Computed values

formula & symmetry & functional & result \\
\hline
LaPaTe4 & P21/m & r2SCAN+rVV10 & Te 5s orbital occupancy per atom 1.7; band center ε_5s − E$_{F}$ of occupied Te states -11.36 eV; Te 5p orbital occupancy per atom 4.3; band center ε_5p − E$_{F}$ of occupied Te states -3.02 eV \\
tetragonal Ag$_{9}$In$_{2}$Sn & P4/mmm, tetragonal & r2SCAN & Ag 4d orbital occupancy per atom 9.8; band center ε_4d − E$_{F}$ of occupied Ag states -5.08 eV; In 5s orbital occupancy per atom 1.4; band center ε_5s − E$_{F}$ of occupied In states -5.96 eV; In 5p orbital occupancy per atom 2.5; band center ε_5p − E$_{F}$ of occupied In states -3.36 eV \\
orthorhombic SrCeAgSe$_{2}$S & Cmcm, orthorhombic & r2SCAN+rVV10 & Ag 4d orbital occupancy per atom 9.7; silver 4d band centre (filled states only, valence band top at zero) -4.94 eV; Ce 5d orbital occupancy per atom 1.9; Ce 4f orbital occupancy per atom 1.3; cerium 4f band centre (filled states only, valence band top at zero) -0.26 eV; Se 4p orbital occupancy per atom 4.9 \\
orthorhombic MgInGa$_{4}$ & Immm, orthorhombic & r2SCAN & Ga 4p orbital occupancy per atom 2.3; band center ε_4p − E$_{F}$ of occupied Ga states -3.62 eV \\
rhombohedral Ba$_{2}$Au$_{6}$GaSi$_{2}$ & R$\bar{3}$m, rhombohedral & r2SCAN & Ga 4p orbital occupancy per atom 2.4; band center ε_4p − E$_{F}$ of occupied Ga states -4.16 eV; Si 3p orbital occupancy per atom 3.2; band center ε_3p − E$_{F}$ of occupied Si states -3.67 eV \\
tetragonal CsK$_{2}$PdF$_{5}$ & P4/mbm, tetragonal & r2SCAN & F 2p orbital occupancy per atom 5.7; fluorine 2p band centre (filled states only, valence band top at zero) -2.73 eV \\
monoclinic Tl$_{3}$ScPu$_{2}$Se$_{6}$ & C2/m, monoclinic & r2SCAN+rVV10 & Tl 6s orbital occupancy per atom 1.9; thallium 6s band centre (filled states only, valence band top at zero) -4.79 eV; Tl 6p orbital occupancy per atom 0.9; Sc 3d orbital occupancy per atom 1.6; Pu 6d orbital occupancy per atom 2.0; Pu 5f orbital occupancy per atom 5.3 \\
Al2IrNiCo2Mn2 & P-4m2 & r2SCAN & Ir 5d orbital occupancy per atom 8.2; band center ε_5d − E$_{F}$ of occupied Ir states -3.31 eV; Al 3p orbital occupancy per atom 2.6; band center ε_3p − E$_{F}$ of occupied Al states -3.76 eV \\
tetragonal Ti$_{4}$Ru$_{5}$Ga & P4/mmm, tetragonal & r2SCAN & Ga 4p orbital occupancy per atom 2.2; band center ε_4p − E$_{F}$ of occupied Ga states -3.75 eV \\
HfCuSn2 & P4/nmm & r2SCAN & Hf 5d orbital occupancy per atom 3.3; band center ε_5d − E$_{F}$ of occupied Hf states -2.33 eV; Cu 3d orbital occupancy per atom 9.7; band center ε_3d − E$_{F}$ of occupied Cu states -3.42 eV; Sn 5s orbital occupancy per atom 1.4; band center ε_5s − E$_{F}$ of occupied Sn states -7.82 eV \\
tetragonal Tb$_{5}$Au$_{2}$Bi & I4/mcm, tetragonal & r2SCAN & Tb 5d orbital occupancy per atom 2.1; band center ε_5d − E$_{F}$ of occupied Tb states -1.84 eV; Au 5d orbital occupancy per atom 9.5; band center ε_5d − E$_{F}$ of occupied Au states -5.17 eV; Bi 6s orbital occupancy per atom 1.6; band center ε_6s − E$_{F}$ of occupied Bi states -11.30 eV \\
cubic Cu$_{3}$Zn$_{3}$Te$_{2}$O$_{12}$ & I2$_{1}$3, cubic & r2SCAN+U & Te 5p orbital occupancy per atom 1.2; tellurium 5p band centre (filled states only, valence band top at zero) -5.94 eV; O 2p orbital occupancy per atom 5.2; oxygen 2p band centre (filled states only, valence band top at zero) -3.11 eV \\
monoclinic K$_{5}$Cr$_{2}$S$_{6}$ & Cc, monoclinic & r2SCAN+rVV10 & K 3p orbital occupancy per atom 6.0; potassium 3p band centre (filled states only, valence band top at zero) -14.17 eV; Cr 3d orbital occupancy per atom 4.8; chromium 3d band centre (filled states only, valence band top at zero) -2.86 eV; S 3p orbital occupancy per atom 4.9; sulfur 3p band centre (filled states only, valence band top at zero) -2.88 eV \\
Pt2RhSi & Fmmm & r2SCAN & Pt 5d orbital occupancy per atom 8.9; band center ε_5d − E$_{F}$ of occupied Pt states -3.93 eV; Rh 4d orbital occupancy per atom 8.3; band center ε_4d − E$_{F}$ of occupied Rh states -3.02 eV; Si 3p orbital occupancy per atom 2.6; band center ε_3p − E$_{F}$ of occupied Si states -5.43 eV \\
hexagonal Ba$_{3}$YB$_{9}$O$_{18}$ & P6$_{3}$/m, hexagonal & r2SCAN & Ba 5p orbital occupancy per atom 5.9; barium 5p band centre (filled states only, valence band top at zero) -9.99 eV; Y 4d orbital occupancy per atom 1.1; yttrium 4d band centre (filled states only, valence band top at zero) -2.64 eV; B 2p orbital occupancy per atom 1.1; boron 2p band centre (filled states only, valence band top at zero) -4.79 eV \\
monoclinic PbInSe$_{2}$Br & P2$_{1}$/m, monoclinic & r2SCAN+rVV10 & Pb 6s orbital occupancy per atom 1.9; lead 6s band centre (filled states only, valence band top at zero) -7.03 eV; Pb 6p orbital occupancy per atom 1.6; In 5s orbital occupancy per atom 1.0; indium 5s band centre (filled states only, valence band top at zero) -5.87 eV; In 5p orbital occupancy per atom 1.5 \\
HP-Bi$_{2}$O$_{3}$ & - & r2SCAN & Bi 6s orbital occupancy per atom 1.7; bismuth 6s band centre (filled states only, valence band top at zero) -8.31 eV; Bi 6p orbital occupancy per atom 1.4; bismuth 6p band centre (filled states only, valence band top at zero) -3.45 eV; O 2p orbital occupancy per atom 5.0; oxygen 2p band centre (filled states only, valence band top at zero) -2.39 eV \\
hexagonal Sc$_{6}$FeGe$_{2}$ & P$\bar{6}$2m, hexagonal & r2SCAN & Sc 3d orbital occupancy per atom 1.8; band center ε_3d − E$_{F}$ of occupied Sc states -1.47 eV; Fe 3d orbital occupancy per atom 6.8; band center ε_3d − E$_{F}$ of occupied Fe states -2.45 eV; Ge 4s orbital occupancy per atom 1.5; band center ε_4s − E$_{F}$ of occupied Ge states -8.55 eV \\
orthorhombic Ca$_{2}$Zn$_{5}$Ge & Cmcm, orthorhombic & r2SCAN & Zn 3d orbital occupancy per atom 10; band center ε_3d − E$_{F}$ of occupied Zn states -7.40 eV; Ge 4s orbital occupancy per atom 1.8; band center ε_4s − E$_{F}$ of occupied Ge states -8.28 eV; Ge 4p orbital occupancy per atom 4.1; band center ε_4p − E$_{F}$ of occupied Ge states -2.08 eV \\
tetragonal Cs$_{2}$PdAt$_{2}$Cl$_{4}$ & I4/mmm, tetragonal & r2SCAN+rVV10 & Cl 3p orbital occupancy per atom 5.5; chlorine 3p band centre (filled states only, valence band top at zero) -2.56 eV \\
tetragonal La$_{2}$Pd$_{4}$PtGe$_{3}$ & P$\bar{4}$m2, tetragonal & r2SCAN & Pt 5d orbital occupancy per atom 9.1; band center ε_5d − E$_{F}$ of occupied Pt states -2.90 eV; Ge 4s orbital occupancy per atom 1.4; band center ε_4s − E$_{F}$ of occupied Ge states -8.90 eV; Ge 4p orbital occupancy per atom 2.8; band center ε_4p − E$_{F}$ of occupied Ge states -3.21 eV \\
Mg4Zn & I4/m & r2SCAN & Zn 3d orbital occupancy per atom 10; band center ε_3d − E$_{F}$ of occupied Zn states -7.66 eV \\
monoclinic C$_{8}$H$_{12}$CdN$_{6}$O$_{4}$S$_{2}$ & P2$_{1}$/c, monoclinic & r2SCAN+rVV10 & N 2p orbital occupancy per atom 3.8; nitrogen 2p band centre (filled states only, valence band top at zero) -4.58 eV; H 1s orbital occupancy per atom 0.4; hydrogen 1s band centre (filled states only, valence band top at zero) -7.75 eV; S 3p orbital occupancy per atom 4.5; sulfur 3p band centre (filled states only, valence band top at zero) -1.45 eV \\
hexagonal La$_{5}$AgSn$_{3}$ & P6$_{3}$/mcm, hexagonal & r2SCAN & Sn 5s orbital occupancy per atom 1.4; band center ε_5s − E$_{F}$ of occupied Sn states -6.81 eV; Sn 5p orbital occupancy per atom 3.0; band center ε_5p − E$_{F}$ of occupied Sn states -1.43 eV \\